{"formula": "CsScI3", "sg": "P6_3/mmc", "xc": "r²SCAN+rVV10", "mass per unit volume [g/cc]": 4.69, "formation energy ΔEcp relative to the most competing phases [meV atom⁻¹]": -7, "cohesive energy per atom [eV atom⁻¹]": 3.38, "density of states at the Fermi level [per eV per atom]": 0.42}
{"formula": "InGaAl2N4", "sg": "Pm", "xc": "hybrid DFT (HSE06)", "computed energy band gap [eV]": 3.15}